Calculated properties

[r2SCAN meta-GGA] LiVO2 in P63/mmc: V/N = 8 Å³/atom
[r2SCAN meta-GGA] Fe7Co11 in P4/mmm: V/N = 11 Å³/atom